Simulation summary

crystal & symmetry & theory & result \\
\hline
Ti3C2N & Immm & r²SCAN & London penetration depth without defects in r2SCAN, with any correction for spin-orbit coupling 43 nm; coherence length without defects in r2SCAN, with any correction for spin-orbit coupling 1265 nm; product of λ and the phonons' mean square energy in r2SCAN, with any correction for spin-orbit coupling 1125 meV²; logarithmic mean energy of the phonons that couple in r2SCAN, with any correction for spin-orbit coupling 45.8 meV \\
Ba4O3 & R-3m & r²SCAN & London penetration depth without defects in r2SCAN, with any correction for spin-orbit coupling 98 nm; coherence length without defects in r2SCAN, with any correction for spin-orbit coupling 3207 nm; product of λ and the phonons' mean square energy in r2SCAN, with any correction for spin-orbit coupling 129 meV²; logarithmic mean energy of the phonons that couple in r2SCAN, with any correction for spin-orbit coupling 8.8 meV \\
Ni3C (trinickel carbide) & R-3c & r²SCAN & London penetration depth without defects in r2SCAN, with any correction for spin-orbit coupling 62 nm; coherence length without defects in r2SCAN, with any correction for spin-orbit coupling 1847 nm; product of λ and the phonons' mean square energy in r2SCAN, with any correction for spin-orbit coupling 339 meV²; logarithmic mean energy of the phonons that couple in r2SCAN, with any correction for spin-orbit coupling 20.3 meV; depairing current density without defects 1 MA/cm² \\
Ca4ZnSi7 & C2 & r²SCAN & London penetration depth without defects in r2SCAN, with any correction for spin-orbit coupling 68 nm; coherence length without defects in r2SCAN, with any correction for spin-orbit coupling 1815 nm; product of λ and the phonons' mean square energy in r2SCAN, with any correction for spin-orbit coupling 255 meV²; logarithmic mean energy of the phonons that couple in r2SCAN, with any correction for spin-orbit coupling 20.4 meV \\